Computed values

compound & symmetry & method & result \\
\hline
Ga3In3Sb5P & Cm, monoclinic & PET-OMat-S+D3(BJ) (machine-learned potential) & shear modulus (Hill average) 23.37 GPa; Young's modulus (Hill average) 60.28 GPa; highest zone-centre vibration of the computed cell 314.5 cm⁻¹; energy of mixing from InGaP2 and InGaSb2 in the Cm structure 30.88 meV/atom; Poisson's ratio (Hill average) 0.290; Vickers hardness (empirical estimate) 3.529 GPa \\
Lu3GeSe2 & Immm & PET-OMAD-S (machine-learned potential) & shear modulus (Hill average) 22.48 GPa; Young's modulus (Hill average) 60.82 GPa; Poisson's ratio (Hill average) 0.353; longitudinal speed of sound in a polycrystal 3.262 km/s; transverse speed of sound in a polycrystal 1.555 km/s; elastic Debye temperature 184.5 K \\